At the a constant relaxation time in r²SCAN with spin-orbit coupling level, orthorhombic TlCuTe (thallium copper telluride) in Pnma, orthorhombic (temperature: 300, doping: 20) shows a constant-relaxation-time thermoelectric power for 10²⁰ electrons/cm³ at 300 K of -47 μV K⁻¹ and a p-type Seebeck coefficient S (CRTA, p = 10²⁰ cm⁻³, T = 300 K) of 107 μV K⁻¹. At the a constant relaxation time in PBEsol with spin-orbit coupling level, La4AsP3 in Pm-3m (temperature: 300, doping: 20) shows a constant-relaxation-time thermoelectric power for 10²⁰ electrons/cm³ at 300 K of -65 μV K⁻¹ and a p-type Seebeck coefficient S (CRTA, p = 10²⁰ cm⁻³, T = 300 K) of 28 μV K⁻¹. At the a constant relaxation time in r²SCAN with spin-orbit coupling level, hexagonal GeSi in P6<sub>3</sub>mc, hexagonal (temperature: 300, doping: 20) shows a constant-relaxation-time thermoelectric power for 10²⁰ electrons/cm³ at 300 K of -174 μV K⁻¹ and a p-type Seebeck coefficient S (CRTA, p = 10²⁰ cm⁻³, T = 300 K) of 83 μV K⁻¹.